Calculated properties

Q: What does DFT-r2SCAN give for NiAgAl3 in P3m1?
A: The unit-cell edge length a is 4.176 Å and the cell parameter along the c axis is 5.101 Å.